| compound | symmetry | system | method | remark | result |
|---|---|---|---|---|---|
| BaPd$_3$Ga$_2$ intermetallic | P6/mmm | Au replacing Pd, 1 in 18 | r2SCAN+SOC | doubtful: it includes the strain energy of another functional's geometry | substitution energy 0.7 eV |
| Zr$_2$Ta$_3$C$_5$ (zirconium tantalum carbide) | R-3m | O replacing C (site 3 of 3), 6.67% O | DFT (r2SCAN) | - | density of states within about 0.4 eV of the Fermi level 0.224 states/eV per atom |
| Cd$_6$S$_5$Se | P1 | - | DFT (r2SCAN) | - | lattice constant a 5.920 Å; lattice constant b 7.249 Å; lattice constant c 8.371 Å |
| Ca$_2$AgZn$_2$P$_3$ (calcium silver zinc phosphide) | P6$_3$/mmc | neutral P on the Ag site, 48-atom cell | SOGGA11-X | - | theoretical widest gap near the Fermi level 1.707 eV; theoretical gap between filled and empty levels 1.707 eV |